DFT results

r2SCAN predicts that Chevrel-phase SmMo₆S₈ has an intermediate principal plasma energy normalized to the largest of 0.49, a fraction of incident solar radiation absorbed by a flat surface of 60 %, a luminous transmittance in daylight (200 nm film) of 0.00 %, a plasmonic quality factor −ε1/ε2 at 555 nm of 0.00, a 555 nm reflectivity of 45 % and a polarization contrast in reflectance at 555 nm of 1 points.

r2SCAN+rVV10 gives Ta2Se in P4/nmm an intermediate principal plasma energy normalized to the largest of 1, a fraction of incident solar radiation absorbed by a flat surface of 45 %, a luminous transmittance in daylight (10 nm film) of 32 %, a plasmonic quality factor −ε1/ε2 at 633 nm of 0.14, a 633 nm reflectivity of 54 % and a polarization contrast in reflectance at 633 nm of 10 points.

r2SCAN predicts that MoMn₂B₄ in #71 has an intermediate principal plasma energy normalized to the largest of 0.99, a fraction of incident solar radiation absorbed by a flat surface of 43 %, a luminous transmittance in daylight (10 nm film) of 21 %, a plasmonic quality factor −ε1/ε2 at 633 nm of 0.00, a 633 nm reflectivity of 54 % and a polarization contrast in reflectance at 633 nm of 11 points.

r2SCAN predicts that Zr₃V₃N in #227 has an intermediate principal plasma energy normalized to the largest of 0.93, a fraction of incident solar radiation absorbed by a flat surface of 40 %, a luminous transmittance in daylight (10 nm film) of 20 %, a plasmonic quality factor −ε1/ε2 at 633 nm of 0.03, a 633 nm reflectivity of 57 % and a polarization contrast in reflectance at 633 nm of 1 points.

r2SCAN gives YCoGa₃Ge in #107 an intermediate principal plasma energy normalized to the largest of 1, a fraction of incident solar radiation absorbed by a flat surface of 43 %, a luminous transmittance in daylight (10 nm film) of 19 %, a plasmonic quality factor −ε1/ε2 at 633 nm of 0.00, a 633 nm reflectivity of 55 % and a polarization contrast in reflectance at 633 nm of 13 points.

r2SCAN predicts that Y3Ge5 in Fdd2 has an intermediate principal plasma energy normalized to the largest of 0.67, a fraction of incident solar radiation absorbed by a flat surface of 44 %, a luminous transmittance in daylight (10 nm film) of 22 %, a plasmonic quality factor −ε1/ε2 at 555 nm of 0.00, a 555 nm reflectivity of 52 % and a polarization contrast in reflectance at 555 nm of 6 points.

r2SCAN+D4 gives Ag3Al4 in R-3m an intermediate principal plasma energy normalized to the largest of 1, a fraction of incident solar radiation absorbed by a flat surface of 21 % and a polarization contrast in reflectance at 1064 nm of 22 points.

r2SCAN predicts that MnGaAl in #38 has an intermediate principal plasma energy normalized to the largest of 0.87, a fraction of incident solar radiation absorbed by a flat surface of 51 %, a luminous transmittance in daylight (200 nm film) of 0.00 %, a plasmonic quality factor −ε1/ε2 at 555 nm of 0.00, a 555 nm reflectivity of 42 % and a polarization contrast in reflectance at 555 nm of 4 points.

r2SCAN gives kotulskite (PdTe) in P63/mmc an intermediate principal plasma energy normalized to the largest of 0.76, a fraction of incident solar radiation absorbed by a flat surface of 25 %, a luminous transmittance in daylight (10 nm film) of 35 %, a plasmonic quality factor −ε1/ε2 at 633 nm of 1.12, a 633 nm reflectivity of 75 % and a polarization contrast in reflectance at 633 nm of 11 points.

r2SCAN predicts that Ti2SiN in P63/mmc has an intermediate principal plasma energy normalized to the largest of 1, a fraction of incident solar radiation absorbed by a flat surface of 42 %, a luminous transmittance in daylight (10 nm film) of 22 %, a plasmonic quality factor −ε1/ε2 at 532 nm of 0.00, a 532 nm reflectivity of 53 % and a polarization contrast in reflectance at 532 nm of 10 points.

r2SCAN gives gamma-MoC in #187 an intermediate principal plasma energy normalized to the largest of 1, a fraction of incident solar radiation absorbed by a flat surface of 52 %, a luminous transmittance in daylight (200 nm film) of 0.00 %, a plasmonic quality factor −ε1/ε2 at 555 nm of 0.00, a 555 nm reflectivity of 49 % and a polarization contrast in reflectance at 555 nm of 6 points.

r2SCAN gives Sc4Bi3Se in R-3m an intermediate principal plasma energy normalized to the largest of 1, a fraction of incident solar radiation absorbed by a flat surface of 55 %, a luminous transmittance in daylight (10 nm film) of 30 %, a plasmonic quality factor −ε1/ε2 at 633 nm of 0.00, a 633 nm reflectivity of 43 % and a polarization contrast in reflectance at 633 nm of 2 points.